1. tungsten (Im-3m), Ru impurity on the (110) surface, Ru incorporated in the step-edge row by replacing one W, Ru–Ru spacing 8.2 Å along the step, steps running along [1-11] between 11.6 Å terraces on non-reconstructed vicinal (5 4 -1): GGA-PBEsol vertical position with respect to the bulk-terminated step edge (positive upward) -0.24 Å, lateral position relative to the bulk-terminated step edge (lower-terrace side positive) -0.15 Å, d_min(Ru-W) 2.48 Å
2. Rh (Fm-3m), solute Ag on the (111) surface, unreconstructed, with the B step (close-packed, with a triangular microfacet), on the vicinal (332) surface with terraces 12.3 Å wide, one Ag per 8.0 Å of step, with Ag attached to the step as an adatom: GGA-PBEsol vertical position with respect to the bulk-terminated step edge (positive upward) 0.03 Å, lateral position relative to the bulk-terminated step edge (lower-terrace side positive) 2.32 Å, d_min(Ag-Rh) 2.71 Å
3. copper (Fm-3m), atomic Si adsorbate on the (111)-oriented surface, unreconstructed vicinal (557), A steps (close-packed, square microfacet), 12.4 Å terraces, Si at the step, one per 7.6 Å of step, bonded to 1 step-foot, 1 step-edge and 2 terrace Cu: GGA-PBEsol vertical position with respect to the bulk-terminated step edge (positive upward) -0.29 Å, lateral position relative to the bulk-terminated step edge (lower-terrace side positive) 2.45 Å, d_min(Si-Cu) 2.24 Å
4. iridium (Fm-3m), atomic H adsorbate on the (111)-oriented surface, non-reconstructed (332) vicinal, 12.5 Å terraces separated by close-packed type-B steps with triangular microfacets, H at the step in 1-fold coordination with edge Ir, H–H spacing 8.1 Å along the step: GGA-PBEsol vertical position with respect to the bulk-terminated step edge (positive upward) 1.54 Å, lateral position relative to the bulk-terminated step edge (lower-terrace side positive) 0.00 Å, d_min(H-Ir) 1.61 Å
5. molybdenum (Im-3m), Mg impurity on the (110) surface, surface: vicinal (5 4 -1), unreconstructed, step direction: [1-11], terrace width: 11.5 Å, coverage: 1 Mg per 8.1 Å of step, site: step-attached adatom: GGA-PBEsol vertical position with respect to the bulk-terminated step edge (positive upward) 0.08 Å, lateral position relative to the bulk-terminated step edge (lower-terrace side positive) 2.61 Å, d_min(Mg-Mo) 2.78 Å